First-principles data

DFT-HSE06 predicts that NaO2Cl(010) [#15] (12.9 Å thick) has a calculated bandgap of 4.32 eV.
DFT-r2SCAN gives Ti3Zn2Ga(110) [#123] (7.9 Å thick) an average distance from each atom to its closest neighbor of 2.711 Å, an extent of the slab's atomic coordinates along the surface normal of 6.196 Å and a shortest interatomic distance d_min of 2.691 Å.
MACE-MPA-0 (machine-learned potential) predicts that LiAuHg4In2S8 [#6] has a ΘD (elastic) of 164.8 K.
HSE06+D3(BJ) gives a sheet of HfTi2Te6 [P-31m] (1 layer) (remark: doubtful) a vacuum work function of 4.71 eV.
r2SCAN+rVV10 gives TiRu2Al [#123] a mean density of states in a window of roughly ±0.2 eV centred on EF of 0.610 states/eV per atom and a ⟨vF⟩ of 3.959 10⁵ m/s.
When SnO2 (P42/mnm) is measured, the electron affinity is 4.9 eV. DFT-r2SCAN predicts that rutile SnO2(101) [#136] (10.7 Å thick) has a conduction band minimum below the vacuum level of 6.21 eV.
DFT-HSE06 predicts that manganese incorporated on the zirconium sublattice in ZrGeO4 [#15] (1 out of 4) has a calculated maximum bandgap in the neighbourhood of the Fermi energy of 2.172 eV, a calculated highest occupied to lowest unoccupied eigenvalue gap of 2.172 eV, a net spin magnetisation per cell of 3 Bohr magnetons and a maximum site-projected spin moment of 3.174 Bohr magnetons.
vdW-DF3-opt2 predicts that Mg2IrCuO6 [R3] has a mean density of states in a window of roughly ±0.4 eV centred on EF of 0.582 states/eV per atom.
rVV10 gives a 2D form of MnC2O6 [#148] (thickness of 4 layers) (remark: doubtful: the result may have an error that comes from the set-up or the analysis) an orientationally averaged effective hole mass (harmonic average) of 1.531 m_e.
DFT-r2SCAN predicts that the (10-10) surface of SrPd2Ga [P63/mmc] (3.8 Å film) has an E_surf of 1.28 J/m2.
HSE03 predicts that La2RhCo3As4 [#21] has a mean density of states in a window of roughly ±0.4 eV centred on EF of 0.407 states/eV per atom, a spin polarization P close to the Fermi level of -5.41 % and a maximum site-projected spin moment of 1.877 Bohr magnetons.
HSE12s predicts that a thin film exposing the (11-20) face of ordered InP0.75Sb0.25 (film thickness ~11 Å, {110}-oriented with respect to the parent cubic axes, Bi in place of the outermost Sb) has an IP of 5.07 eV.
DFT-r2SCAN predicts that Cs2CaZn2SeS3 [Cm] has an orientationally averaged effective hole mass (harmonic average) of 0.791 m_e, a shear modulus (VRH average) of 18.38 GPa, a Young's modulus E in the Hill approximation of 46.10 GPa, an E_mix (ref. Cs2CaZn2S4 and Cs2CaZn2Se4, both C2/m) of 0.581 meV atom⁻¹, a Hill-averaged Poisson ratio of 0.254 and a polycrystalline longitudinal elastic wave velocity vl of 3.689 km/s.
DFT-HSE06 gives Sc3Au2Cu(101) [#123] (6.3 Å thick) a vacuum work function of 3.40 eV.
DFT-r2SCAN predicts that Ti3Ta2Ge3 [#193] has a cell length a of 7.619 Å and a cell parameter along the c axis of 5.305 Å.
DFT-HSE06 gives Rh2PtIn(100) [#139] (4.0 Å thick) a vacuum work function of 4.77 eV.
DFT-HSE06 predicts that neutral nickel on the copper site (14-fold site) in YNi4Cu8 [#12] (cell size N_atoms = 26) has a mean density of states in a window of roughly ±0.4 eV centred on EF of 0.349 states/eV per atom.
DFT-HSE06 predicts that Sc4P3Te [#194] has an E_f of -1.68 eV atom⁻¹.
DFT-r2SCAN predicts that the (110) surface of NiBiO4 [I41md] (7.1 Å film) has a total magnetic moment per atom of 0.17 μB/atom.
DFT-PBEsol gives the (10-10) surface of Ta2Mo2CN [P-3m1] (13.4 Å film) a mean density of states in a window of roughly ±0.2 eV centred on EF of 0.688 states/eV per atom.
DFT-r2SCAN predicts that a thin film exposing the (10-10) face of GdPdAl (thickness ≈ 12 Å, Y substituted for the outermost Gd) has a mean density of states in a window of roughly ±0.2 eV centred on EF of 0.657 states/eV per atom, a spin polarization P close to the Fermi level of 14.58 % and a maximum site-projected spin moment of 7.150 Bohr magnetons.
DFT-r2SCAN gives MgIrCoAl(110) [#216] (16.8 Å thick) (remark: doubtful) a vacuum work function of 4.28 eV.
DFT-PBEsol predicts that Zr2TiAl(110) [#225] (4.8 Å thick) has a mean density of states in a window of roughly ±0.2 eV centred on EF of 1.764 states/eV per atom and a maximum site-projected spin moment of 0.000 Bohr magnetons.
DFT-PBEsol gives TlCdBr3(010) [#62] (4.1 Å thick) a conduction band minimum below the vacuum level of 3.06 eV.
vdW-DF-cx gives iridium incorporated on the copper sublattice (site 1 of 2) in Cu3Nb2O8 [#2] (1 out of 6) (remark: not the ground state; doubtful: the moment doesn't fit the electron count, so bands are partly filled on this k-mesh) a net spin magnetisation per cell of 2.905 Bohr magnetons and a maximum site-projected spin moment of 0.388 Bohr magnetons.
rev-vdW-DF2 predicts that MoPd3(100) [#139] (5.7 Å thick) has a mean density of states in a window of roughly ±0.2 eV centred on EF of 1.295 states/eV per atom.
r2SCAN+SOC gives Ti3Rh6Sn2Ge [#71] a volume of 15.0 A^3/atom.
DFT-PBEsol predicts that a neutral copper interstitial defect in BeHg6Te7 [#146] (28-atom cell, μi = μi(pure element)) (remark: doubtful) has a formation energy E_f of 1.06 eV.
DFT-PBEsol predicts that a neutral argon interstitial defect in LiRhSe2 [#164] (cell size N_atoms = 36) has a median energy of optical transitions of 1.706 eV.
PET-OMAD-S (machine-learned potential) predicts that Cu12GaGe3 [#42] has a volume of 12.1 A^3/atom.
DFT-r2SCAN gives In2GaAl5N8 [Cm] a cell length a of 11.85 Å, a lattice parameter b of 3.208 Å and a cell parameter along the c axis of 11.21 Å.
DFT-r2SCAN predicts that neutral phosphorus on the boron site in LaCo2BP [#107] (cell size N_atoms = 25) has an avg. 1NN radial relaxation around the defect (+ outward, − inward) of 0.049 Å and a maximum host-atom displacement of 0.055 Å.